First-principles data

| Compound | System | Functional | Remark | Result |
|---|---|---|---|---|
| bond cleavage in SiHN(CH3)2* to yield N(CH3)2* and SiH* on the Si-terminated TiSi(210) slab (bulk cell with b < c < a) | - | optB88-vdW//rev-vdW-DF2 | not checked against measurements | ΔE of reaction with adsorbates at infinite separation 0.59 eV |
| bare W(110) | reaction Mo(CO)6 → Mo(CO)5* + CO* at a full inhibitor layer of aniline (bound by aniline → C6H6N* + ½ H2; 2.0 per nm²), 1.48 nm² cell | optB88-vdW//r2SCAN+rVV10 | not checked against measurements; other bonds change too | ΔE_rxn (separated reactants → adsorbed products) -3.79 eV |
| Al2O3 in non-crystalline form | reaction Al-O + H2 → Al-H + H-O of one molecule with one Al-O bond, one typical bond, r = 1.79 Å, θ(Al–O–Al) = 121°/129° to it, nearest neighbors of attacked Al: 5 O, of leaving O: 3 Al | rev-vdW-DF2 on r2SCAN+rVV10 geometries | the same calculation in r2SCAN+rVV10 missed its lab check on reaction energies; a learned potential made the glass; other bonds change too; the search is unsure in glasses with a metal; the attacked bond doesn't fully break | reaction energy ΔE referenced to the isolated molecule and the bare glass, negative if favorable 2.02 eV |
| reaction CNH* → NH* + C* on Si-terminated ZrSi2(021) (axes c < a < b) | - | rev-vdW-DF2 | not checked against measurements | ΔE of reaction with adsorbates at infinite separation -1.45 eV |
| H2O(ads) → OH(ads) + H(ads) on Ru(10-15) at an O precoverage of 13.3 nm⁻² | lateral cell area: 1.35 nm² | r2SCAN+rVV10//rev-vdW-DF2 | not checked against measurements; the layer rearranges into a higher form than its reference, and a lower one may exist; the search may have missed a lower arrangement of the layer | ΔE of reaction with adsorbates at infinite separation 1.16 eV |
| reaction AlH(MeCp)* → AlH* + (MeCp)* on Al/Sc-terminated Al3Sc(111) | - | rev-vdW-DF2 | this method puts whole depositions too far uphill | ΔE of reaction with adsorbates at infinite separation -0.34 eV |
| a-SiO2 surface, OH coverage 4.1 nm⁻² | reaction O-H* + (O)2SiHCl* → (O)3SiH* + HCl (later ligand exchange; following O-H* + SiHCl3 → O-SiHCl2* + HCl and then O-H* + O-SiHCl2* → (O)2SiHCl* + HCl; the grafted Si is bonded to two O of the surface), lateral cell area of 1.45 nm² | ωB97M-V//r2SCAN+rVV10 with a CCSD(T) cluster correction | not checked against measurements; may be largely strain; one patch of a glass that a learned potential made | reaction energy to the separated products 1.87 eV; energy change of reaction up to the adsorbed products 1.68 eV; ΔE_des of the gaseous product 0.19 eV |
| the reaction SiH2I2* → SiH2I* + I* on Co/Si-terminated CoSi(100) | - | RPBE//rev-vdW-DF2 | not checked against measurements; an adsorbate has partly split | ΔE of reaction with adsorbates at infinite separation -0.49 eV |
| Al(C2H5)3Cl(ads) + Ti(CH3)Cl2(ads) → Al(C2H5)2Cl(ads) + Ti(C2H5)(CH3)Cl2(ads) on Al-terminated γ-TiAl(110) | - | optB88-vdW//rev-vdW-DF2 | this method puts whole depositions too far uphill | ΔE of reaction with adsorbates at infinite separation -0.65 eV |
| amorphous TiO2 with 4.1 OH per nm² | reaction O-H* + Ru(tmm)(CO)3 → O-Ru(CO)3(tmm·H)* (Ru(tmm)(CO)3 = tricarbonyl(trimethylenemethane)ruthenium) at a full inhibitor layer of aniline (bound by aniline + OH* → C6H6N* + H2O; 2.7 per nm²), less one molecule per cell,, 1.46 nm² cell | HSE06-D3(BJ)//r2SCAN+rVV10 | not checked against measurements; one patch of a glass that a learned potential made | ΔE_rxn (separated reactants → adsorbed products) -0.95 eV |
| the reaction Ta(NH2)F3* → Ta(NH)F3* + H* on N-terminated ε-TaN(10-11) | - | RPBE//rev-vdW-DF2 | this method puts whole depositions too far uphill | ΔE of reaction with adsorbates at infinite separation -1.14 eV |
| amorphous HfO2 with 6.7×10¹⁴ OH/cm² | reaction O-H* + Hf(NMe2)4 → O-Hf(NMe2)3* + HNMe2 (Hf(NMe2)4 = tetrakis(dimethylamido)hafnium) at a full inhibitor layer of trimethoxy(propyl)silane (bound by Si(nPr)(OMe)3 + H* → SiC5H13O2* + CH4O; 2.5 per nm²), less one molecule per cell,, slab cell with a surface area of 1.19 nm² | HSE06-D3(BJ)//r2SCAN+rVV10 | not checked against measurements; one patch of a glass that a learned potential made | ΔE_rxn (separated reactants → adsorbed products) -0.82 eV; energy of the separated products relative to the separated reactants -0.36 eV |
| reaction Al(EtCp)Cl* → AlCl* + (EtCp)* on Al/Co-terminated CoAl(110) | - | r2SCAN+rVV10//rev-vdW-DF2 | this method puts whole depositions too far uphill; the slab's lower magnetic state isn't used | ΔE of reaction with adsorbates at infinite separation 0.25 eV |
| AlN(10-10) passivated with NH2 on Al and H on N, one on each top-layer atom | reaction N-H* + HfCl4 → N-HfCl3* + HCl (first ligand exchange), lateral cell area of 0.93 nm² | RPBE//r2SCAN+rVV10 | not checked against measurements; other bonds change too | overall reaction energy, from separated reactants to separated products 0.54 eV; E_rxn with the gaseous product still adsorbed, relative to the separated reactants 0.12 eV; ΔE_des of the gaseous product 0.43 eV |
| fluorosilicate glass (SiOF) with 7 atomic percent fluorine (model composition Si36F8O68) | reaction Si-O + H2 → Si-H + H-O of one molecule with one Si-O bond, one bond chosen as representative, 1.62 Å long, coordination 4 O at the attacked Si and 2 Si at the leaving O, angle at that O 150° | r2SCAN on r2SCAN+rVV10 geometries | the same calculation in r2SCAN+rVV10 missed its lab check on reaction energies; the glass is a bond-switching model | reaction energy ΔE referenced to the isolated molecule and the bare glass, negative if favorable 1.33 eV |
| clean silicon (100) surface with p(2×2) ordering of buckled dimers | reaction Si3H8 → Si2H5* + SiH3*, slab cell with a surface area of 1.18 nm² | HSE06-D3(BJ)//r2SCAN+rVV10 | not checked against measurements | ΔE_rxn (separated reactants → adsorbed products) -2.80 eV |
| hydroxylated monoclinic ZrO2(-111), with 4.5 bridging OH per nm² | reaction O-H* + HfCl4 → O-HfCl3* + HCl at a full inhibitor layer of ethanol (bound by EtOH + OH* → C2H5O* + H2O; 4.5 per nm²), less one molecule per cell,, 1.33 nm² cell | rev-vdW-DF2//r2SCAN+rVV10 | not checked against measurements | energy of the separated products relative to the separated reactants -1.46 eV |
| cleavage of CH4* into CH3* and H* on Mo(110) with 5.3 CH3 per nm² preadsorbed | lateral cell area: 1.12 nm² | optB88-vdW//rev-vdW-DF2 | not checked against measurements | ΔE of reaction with adsorbates at infinite separation 0.05 eV |
| clean Cu(111) surface | reaction Hf(NMe2)4 → Hf(NMe2)3* + NMe2* (Hf(NMe2)4 = tetrakis(dimethylamido)hafnium) at a full inhibitor layer of diethyl sulfide (bound by Et2S → C4H9S* + ½ H2; 2.7 per nm²), slab cell with a surface area of 1.48 nm² | r2SCAN+rVV10 | not checked against measurements; a product has no bond to the surface, and might desorb; the inhibitors move aside, over an unknown barrier | ΔE_rxn (separated reactants → adsorbed products) 0.10 eV |
| reaction NiCp(NO)* + H* → Ni(NO)* + CpH* on Ni-terminated δ-Ni2Si(100) (axes b < a < c) | - | r2SCAN+rVV10//rev-vdW-DF2 | this method puts whole depositions too far uphill | ΔE of reaction with adsorbates at infinite separation -0.08 eV |
| amorphous MoO3 with an OH density of 4.1 nm⁻², as a model of native Mo oxide | reaction O-H* + Hf(NMe2)4 → O-Hf(NMe2)3* + HNMe2 (Hf(NMe2)4 = tetrakis(dimethylamido)hafnium) at a full inhibitor layer of butanethiol (bound by BuSH + OH* → C4H9S* + H2O; 4.1 per nm²), less one molecule per cell,, slab cell with a surface area of 1.46 nm² | r2SCAN+rVV10 | not checked against measurements; one patch of a glass that a learned potential made | ΔE_rxn (separated reactants → adsorbed products) -2.46 eV; energy of the separated products relative to the separated reactants -1.23 eV |
| elementary step *SiClOC(CH3)(CHC(CH3)(O)) → *acac + *SiCl over RuSi(110) (CsCl-type, Ru/Si-terminated) | acac: acetylacetonate | r2SCAN+rVV10//rev-vdW-DF2 | not checked against measurements | ΔE of reaction with adsorbates at infinite separation 0.55 eV |
| bare (10-10) surface of wurtzite ZnO | ligand transfer O* + BBr3 → O-BBr2* + Br*, which hands Br to a top Zn atom (originally bonded to 3 O), A = 1.34 nm² per surface cell | HSE06-D3(BJ)//r2SCAN+rVV10 | not checked against measurements | E(product) − E(separated reactants) -3.56 eV |
| hydroxylated tetragonal SrTiO3(001), SrO-ended, with 3.3 OH that bridge two Sr and 3.3 lattice OH per nm² | etch step *Sr + *OH + HCl(g) → *Sr-Cl + H2O(g) (HCl turning OH into H2O, with its Cl going to Sr), 1.21 nm² cell | rev-vdW-DF2//r2SCAN+rVV10 | not checked against measurements; the surface is metastable, as it has a lower form | net reaction energy including product desorption, relative to the separated reactants -0.45 eV; lowest reaction energy found among the sites, separated reactants to separated products -1.02 eV; energy change from the separated reactants to the products as adsorbed, desorption not included -1.57 eV |